DFT results

Within rev-vdW-DF2, the conversion of adsorbed CH2C(CH2)CHO and adsorbed oxygen into adsorbed CH2C(CH2)CO and adsorbed OH on Ru(0001) (remark: this method missed its lab check) is found to have a transition-state energy relative to the separately adsorbed reactants of 1.57 eV.

the conversion of adsorbed N2H4 and adsorbed fluorine into adsorbed NH2NH and adsorbed HF on Mo(321) was studied in rev-vdW-DF2 (remark: this method missed its lab check), where its transition-state energy relative to the separately adsorbed reactants equals 1.33 eV.

the reaction Rh(cod)(Cp)* + O* → Rh(cod)* + cyclo[CH(O)CHCHCHCH]* on Rh(111) (cod: 1,5-cyclooctadiene) was studied in r²SCAN+rVV10//rev-vdW-DF2 (remark: the same calculation in rev-vdW-DF2 missed its lab check; the energy of spin polarization is rev-vdW-DF2's; only an estimate, as no saddle converged; the slab's lower magnetic state isn't used), where its transition-state energy relative to the separately adsorbed reactants equals 1.10 eV.

the conversion of adsorbed Ir(CH2CHCH2)3 and adsorbed oxygen into adsorbed Ir(CH2CHCH2)2 and adsorbed CH2CH(CH2)O on Ir(111) was studied in rev-vdW-DF2 (remark: this method missed its lab check; only an estimate, as no saddle converged), where its transition-state energy relative to the separately adsorbed reactants equals 0.50 eV.

the conversion of adsorbed CH2C(O)CHC(CH)O and adsorbed oxygen into adsorbed CH2C(O)CHC(C)O and adsorbed OH on Co(0001) was studied in RPBE//rev-vdW-DF2, where its transition-state energy relative to the separately adsorbed reactants equals 1.48 eV.

the reaction SiF* + H* → HF* + Si* on Si-terminated C54-TiSi2(111) was studied in r²SCAN+rVV10//rev-vdW-DF2 (remark: the same calculation in rev-vdW-DF2 missed its lab check; a lower path, on which other bonds change too, may exist), where its transition-state energy relative to the separately adsorbed reactants equals 1.94 eV.

Within r²SCAN+rVV10//rev-vdW-DF2, the reaction Ti(CH3CH(CH2)CH3)(N(CH3)2)2Cl* + H* → Ti(N(CH3)2)2Cl* + CH3CH(CH3)CH3* on Al-terminated Al3Ti(110) (remark: the same calculation in rev-vdW-DF2 missed its lab check) is found to have a transition-state energy relative to the separately adsorbed reactants of 0.42 eV.